DFT results

With HSE06, we obtain for C on Si's site next to Zn on Si's site in diamond cubic Si in Fd-3m (charge -1, spin 1/2, about Cs symmetry, nucleus: Si with 4 Si at 2.36 to 2.37 Å, 3.88 Å from the atom with the most spin, mean of 2 alike) (remark: the isotropic part lacks core polarization) a smallest-magnitude principal value of the ²⁹Si hyperfine tensor of -5.43 MHz, a median-magnitude eigenvalue of A(²⁹Si) of -5.52 MHz and a ²⁹Si A-tensor eigenvalue of greatest magnitude of -12.6 MHz.